Computed values

When Na2Tl3RhF9 (P-3m1, no. 164) is calculated with hybrid DFT (HSE06), the sizes of the largest moments within atomic spheres (Rh) is 0.57 μB.
When LiMnHP2O7 (P-1, no. 2) is calculated with hybrid DFT (HSE06), the sizes of the largest moments within atomic spheres (Mn) is 4.22 μB.
We ran hybrid DFT (HSE06) on BaMnUO6 (P312) and found that its sizes of the largest moments within atomic spheres (Mn) is 2.64 μB.
We ran hybrid DFT (HSE06) on CrSb(PO4)2 (P2_1/m, no. 11) and found that its sizes of the largest moments within atomic spheres (Cr) is 2.43 μB.
We ran hybrid DFT (HSE06) on SrMnGe2O6 (C2/c, no. 15) and found that its sizes of the largest moments within atomic spheres (Mn) is 4.26 μB.
We ran hybrid DFT (HSE06) on Tl2Ra2Ca2Cu3O10 (Imm2) and found that its sizes of the largest moments within atomic spheres (Cu) is 0.64 μB.
We ran hybrid DFT (HSE06) on CaInVCl6 (P312) and found that its sizes of the largest moments within atomic spheres (V) is 1.76 μB.
We ran hybrid DFT (HSE06) on TlCrP2O7 (P2_1/c, no. 14) and found that its sizes of the largest moments within atomic spheres (Cr) is 2.43 μB.
We ran hybrid DFT (HSE06) on CrBr2F2 (Cmmm, no. 65) and found that its sizes of the largest moments within atomic spheres (Cr) is 2.45 μB and its sizes of the largest moments within atomic spheres (Br) is 0.23 μB.
When YScCr2O8 (F222, no. 22) is calculated with hybrid DFT (HSE06), the sizes of the largest moments within atomic spheres (Cr) is 0.80 μB.
When CuMg4O5 (C2/m, no. 12) is calculated with hybrid DFT (HSE06), the sizes of the largest moments within atomic spheres (Cu) is 0.72 μB.
When NiMn2Cl6 (C2/m) is calculated with hybrid DFT (HSE06), the sizes of the largest moments within atomic spheres (Mn) is 4.49 μB, the sizes of the largest moments within atomic spheres (Ni) is 1.70 μB and the sizes of the largest moments within atomic spheres (Cl) is 0.12 μB.
We ran hybrid DFT (HSE06) on Li6TiI8 (R-3m, no. 166) and found that its sizes of the largest moments within atomic spheres (Ti) is 1.70 μB.
When Rb3CrCl7 (P4/mbm, no. 127) is calculated with hybrid DFT (HSE06), the sizes of the largest moments within atomic spheres (Cr) is 2.09 μB.
When NaAgRhF6 (P42nm) is calculated with hybrid DFT (HSE06), the sizes of the largest moments within atomic spheres (Rh) is 0.56 μB.
When CsMn2V2O7Cl (Pma2, no. 28) is calculated with hybrid DFT (HSE06), the sizes of the largest moments within atomic spheres (Mn) is 4.16 μB.
When Hg3MoF6 (C2/m, no. 12) is calculated with hybrid DFT (HSE06), the sizes of the largest moments within atomic spheres (Mo) is 0.52 μB.
Experiment gives Cu2O(SeO3) (P213) an ordered moment of 0.61 μB (for Cu, total ordered moment per Cu, two-sublattice ferrimagnetic model, neutron powder diffraction). We ran hybrid DFT (HSE06) on cubic copper oxyselenite and found that its sizes of the largest moments within atomic spheres (Cu) is 0.74 μB and its sizes of the largest moments within atomic spheres (O) is 0.13 μB.
When MnNb(PO4)2 (P21/m) is calculated with hybrid DFT (HSE06), the sizes of the largest moments within atomic spheres (Mn) is 4.14 μB and the sizes of the largest moments within atomic spheres (Nb) is 0.50 μB.
We ran hybrid DFT (HSE06) on Ag2PbAuCl8 (P2/m) and found that its sizes of the largest moments within atomic spheres (Ag) is 0.19 μB and its sizes of the largest moments within atomic spheres (Cl) is 0.17 μB.
We ran hybrid DFT (HSE06) on Rb4TlZn3F12 (Im-3m, no. 229) and found that its sizes of the largest moments within atomic spheres (Tl) is 0.23 μB.
When K2FeGeO4 (I-4, no. 82) is calculated with hybrid DFT (HSE06), the sizes of the largest moments within atomic spheres (Fe) is 3.37 μB.
We ran hybrid DFT (HSE06) on LaBiZnFeO6 (Pc) and found that its sizes of the largest moments within atomic spheres (Fe) is 3.83 μB and its sizes of the largest moments within atomic spheres (O) is 0.17 μB.
We ran hybrid DFT (HSE06) on KAgFe2Br8 (P-3, no. 147) and found that its sizes of the largest moments within atomic spheres (Fe) is 3.91 μB and its sizes of the largest moments within atomic spheres (Br) is 0.14 μB.
We ran hybrid DFT (HSE06) on RaCuFeF7 (C2) and found that its sizes of the largest moments within atomic spheres (Fe) is 4.06 μB, its sizes of the largest moments within atomic spheres (Cu) is 0.81 μB and its sizes of the largest moments within atomic spheres (F) is 0.12 μB.
When InNbF5 (Imma, no. 74) is calculated with hybrid DFT (HSE06), the sizes of the largest moments within atomic spheres (Nb) is 0.46 μB.
When Cr3B7O13F (F-43c) is calculated with hybrid DFT (HSE06), the sizes of the largest moments within atomic spheres (Cr) is 3.17 μB.
When gamma-Fe2WO6 is calculated with hybrid DFT (HSE06), the sizes of the largest moments within atomic spheres (Fe) is 4.00 μB and the sizes of the largest moments within atomic spheres (O) is 0.14 μB.
When norrishite (KLiMn2Si4O12) is calculated with hybrid DFT (HSE06), the sizes of the largest moments within atomic spheres (Mn) is 3.26 μB.
When BaAuN (C2/m, no. 12) is calculated with hybrid DFT (HSE06), the sizes of the largest moments within atomic spheres (N) is 0.24 μB.
We ran hybrid DFT (HSE06) on Li2AgF4 (C2/c, no. 15) and found that its sizes of the largest moments within atomic spheres (Ag) is 0.62 μB.
We ran hybrid DFT (HSE06) on Na2LiCeBr6 (P2_1/c, no. 14) and found that its sizes of the largest moments within atomic spheres (Ce) is 0.99 μB.